DFT results

[DD-PBE0 on HSE06 geometries] 4H-silicon carbide, carbon vacancy neighboring a substitutional vanadium impurity at the silicon site, 4H polytype, charge 0, spin 1/2, on the hexagonal site of C and the hexagonal site of Si, about Cs symmetry, nucleus: Si with 3 C at 1.88 to 1.93 Å, 2.72 Å from the atom with the most spin: net spin on the atom (in its Voronoi cell) = -0.133 electrons
[r2SCAN on HSE06 geometries] diamond cubic silicon (space group Fd-3m), manganese at an interstitial site neighboring a substitutional gold atom, charge +1, spin 3/2, about C3v symmetry, nucleus: Si with 4 Si at 2.33 to 2.36 Å, 6.01 Å from the atom with the most spin, mean of 3 alike (remark: may be spin-contaminated; sensitive to the k-mesh): net spin on the atom (in its Voronoi cell) = -0.021 electrons
[PBEsol on HSE06 geometries] monoclinic HfO2 (space group P21/c), Ba on Hf's site, charge -1, spin 1/2, about C1 symmetry, nucleus: Hf with 7 O at 2.00 to 2.75 Å, 2.75 Å from the atom with the most spin (remark: this charge is never the stable one): net spin on the atom (in its Voronoi cell) = -0.005 electrons
[PBEsol on HSE06 geometries] HfZrO4 (space group Pc), Si on Hf's site next to interstitial O, polar orthorhombic phase, Hf and Zr in alternate (001) planes, charge -1, spin 1/2, about C1 symmetry, nucleus: Hf with 7 O at 2.04 to 2.22 Å, 3.42 Å from the atom with the most spin (remark: this charge is never the stable one): net spin on the atom (in its Voronoi cell) = 0.008 electrons
[HSE06] A-lanthanum oxide, hydrogen at an interstitial site neighboring the oxygen vacancy, charge -3, spin 1, on the O site with 4 La at a mean 2.39 Å, about C3v symmetry, nucleus: La with 7 O at 2.34 to 2.76 Å, 4.02 Å from the atom with the most spin, mean of 6 alike (remark: not fully relaxed): net spin on the atom (in its Voronoi cell) = 0.003 electrons, net d spin on the atom (in its PAW sphere) = 0.002 electrons, net f spin on the atom (in its PAW sphere) = 0.001 electrons